DFT results

[r2SCAN] rhombohedral Ti₃Nb₂CN₄ (R3̄m, No. 166): formation energy = -1.51 eV/atom
[r2SCAN] monoclinic Tb₃O₄F (C2/m, No. 12): formation energy = -3.97 eV/atom
[r2SCAN0] monoclinic HoSnF₇ (holmium tin fluoride) (P2₁, No. 4): formation energy = -3.62 eV/atom
[r2SCAN+rVV10] orthorhombic ZnHf₄Se₈ (zinc hafnium selenide) (Pmma, No. 51): formation energy = -1.38 eV/atom
[r2SCAN] tetragonal Be-Al compound Be₄Al (I4/m, No. 87): formation energy = 0.27 eV/atom
[r2SCAN] hexagonal LaCu₃Sc₂O₆ (lanthanum copper scandium oxide) (P6̄2m, No. 189): formation energy = -2.52 eV/atom
[r2SCAN] Ti₃InC₂ MAX phase: formation energy = -0.89 eV/atom
[HSE06] trigonal GdAu₃O₆ (gadolinium gold oxide) (P31m, No. 157): formation energy = -0.94 eV/atom
[r2SCAN] trigonal LiMgAlF₆ (lithium magnesium aluminum fluoride) (P321, No. 150): formation energy = -3.73 eV/atom
[HSE06] Ba4ZrTi2SnO12 (R-3m): formation energy = -3.03 eV/atom
[r2SCAN] orthorhombic Mg₂Cu₆Si₃ (magnesium copper silicide) (Ibam, No. 72): formation energy = 0.06 eV/atom
[r2SCAN+D4] triclinic C₁₂H₁₃BNF (P1, No. 1): formation energy = -0.04 eV/atom
[r2SCAN+rVV10] trigonal HfZr₂Se₆ (hafnium zirconium selenide) (P3̄1m, No. 162): formation energy = -1.56 eV/atom
[PBEsol] NaCaNi2H6 (Fm-3m): formation energy = -0.41 eV/atom
[r2SCAN+U] Ni5SiO8 (C2/m): formation energy = -1.48 eV/atom
[r2SCAN+rVV10] Cs2InSe2I (I-4m2): formation energy = -1.32 eV/atom
[HSE06] B3N2 (I-43d): formation energy = -0.47 eV/atom
[PBEsol] hexagonal MgTi₂C (magnesium titanium carbide) (P6₃/mmc, No. 194): formation energy = -0.50 eV/atom
[r2SCAN] clinopyroxene-type lithium metavanadate: formation energy = -2.53 eV/atom
[HSE06] trigonal Ca₂H₂O (P3̄m1, No. 164): formation energy = -1.51 eV/atom
[PBEsol] trigonal K₂SnNb₃O₉ (potassium tin niobium oxide) (P3m1, No. 156): formation energy = -2.43 eV/atom
[HSE06] cubic ordered In₁.₅Ga₀.₅O₃ (Ia3̄, No. 206): formation energy = -1.67 eV/atom
[r2SCAN+rVV10] tetragonal CdBeS₂ (cadmium beryllium sulfide) (I4̄2d, No. 122): formation energy = -0.98 eV/atom
[r2SCAN] orthorhombic Li₃Zr₂NbIrPt₂Ga₃ (Imm2, No. 44): formation energy = -0.82 eV/atom
[r2SCAN+U] rhombohedral HgNiO₂ (mercury nickel oxide) (R3̄m, No. 166): formation energy = -0.84 eV/atom
[r2SCAN] Si17C18 (Cm): formation energy = -0.24 eV/atom
[r2SCAN] rhombohedral TiNbC₂ (titanium niobium carbide) (R3̄m, No. 166): formation energy = -0.84 eV/atom
[r2SCAN] cubic RuPdAs₆ (ruthenium palladium arsenide) (Pn3̄, No. 201): formation energy = -0.34 eV/atom
[r2SCAN] cubic Sc-Cu-Sn compound ScCuSn (F4̄3m, No. 216): formation energy = -0.61 eV/atom
[r2SCAN+rVV10] low-pressure magnesium boron nitride: formation energy = -1.06 eV/atom
[r2SCAN+rVV10] orthorhombic Sr₃Hf₂S₇ (strontium hafnium sulfide) (Cmc2₁, No. 36), NSP calculation: formation energy = -2.15 eV/atom
[r2SCAN] rhombohedral BaPbHf₂(BO₃)₄ (R32, No. 155): formation energy = -2.97 eV/atom